First-principles data

With SevenNet-0 (machine-learned potential), we obtain for W at the Nb position in Rh$_2$Ru$_4$NbTa (#123) (on 1 of 4 sublattice sites) a substitution energy E$_{sub}$ of 0.49 eV.

Calculations on Ca$_2$Sr$_5$ (001) (#15) (15.9 Å thin film) with v2-sregTM yield an electronic DOS in a window of about ±0.2 eV centered on the Fermi energy of 1.502 states/eV per atom.

With PBEsol, we obtain for Ti$_3$PN (#63) an electronic DOS in a window of about ±0.2 eV centered on the Fermi energy of 0.435 states/eV per atom, a G$_{VRH}$ of 126.3 GPa, a Hill-averaged Young's modulus of 314.7 GPa, a VRH Poisson's ratio of 0.245, a polycrystalline longitudinal elastic wave velocity v$_l$ of 8.572 km s⁻¹ and a polycrystalline transverse sound velocity of 4.980 km s⁻¹.

Calculations on RhRb$_5$SeO$_2$ (#123) with PBEsol yield a highest spin moment of any atom of 0.972 Bohr magnetons.

Calculations on Bi at the Sb position in Pb$_2$K$_2$AsSb (#156) (on 1 of 4 sublattice sites) with HISS yield a theoretical widest DOS gap near the Fermi level E$_F$ of 0.650 eV and a theoretical energy gap between occupied and unoccupied states of 0.650 eV.

With r²SCAN, we obtain for Ga at the Al position in AlPt$_2$Sc$_3$ (#12) (on 1 of 6 sublattice sites) a substitution energy E$_{sub}$ of -0.25 eV.

With DD-r2SCANH, we obtain for S substituting for Se in CrSeI (P21/m) (1 in 8) a theoretical widest DOS gap near the Fermi level E$_F$ of 1.409 eV, a theoretical energy gap between occupied and unoccupied states of 1.409 eV, a net spin magnetization integrated over the cell of 24 Bohr magnetons and a highest spin moment of any atom of 3.289 Bohr magnetons.

With r²SCAN, we obtain for Te substituting for Br in a sheet of NbS2Br2 (1 in 12) a substitution energy E$_{sub}$ of 1.99 eV.